Computed values

We ran r2SCAN meta-GGA on hexagonal LaPdAuSn (space group P6₃mc) and found that its C_abs/V of a small sphere in water (400–700 nm) is 19 μm²/μm³ and its C_abs/V of a small sphere in water (700–1350 nm) is 9.3 μm²/μm³.